When an O_{i} center in HfPd6Sn (space group P4/mmm, No. 123) is calculated with r2SCAN meta-GGA, the Eb of one added O atom is 0.71 eV, the effective volume of one added oxygen atom is 12.3 Å^3 and the change in total magnetization of the cell upon insertion of one O atom is 0.00 Bohr magnetons.

When Fe5Co6Ge (space group Immm) is calculated with r2SCAN meta-GGA, the mean formation energy of a set of vacancies is 1.46 eV.

When Sr19In9N9 (space group C2/m, No. 12) is calculated with r2SCAN+rVV10, the computed bandgap is 0.00 eV.

We ran r2SCAN meta-GGA on Ti3GeC2 (space group P63/mmc, No. 194) and found that its surface energy of the most stable facet and termination in the C-rich limit is 2.00 J m⁻² and its WF of the most easily formed facet in its most stable termination at the carbon-rich chemical potential limit is 3.99 eV.

When Cu3AlS4 (space group P-43m) is calculated with r2SCAN meta-GGA, the theoretical density is 4.01 g/cc, the ΔE vs. competing phases is 9 meV atom⁻¹, the cohesive energy Ec is 4.02 eV per atom and the density of states at the Fermi level is 0.72 per eV per atom.

We ran r2SCAN meta-GGA on the (110) face of MgPd2Au (space group Fm-3m, No. 225) and found that its work function is 4.47 eV.

We ran G0W0 from r2SCAN on Li2CdSiSe4 (space group I-42m, No. 121) and found that its computed Eg^G₀W₀ is 3.56 eV.

We ran r2SCAN0 on MnGa7Rh8F48 (space group P-1, No. 2) (remark: the magnetic order is undecided) and found that its magnetic moment per atom is 0.06 μB per atom.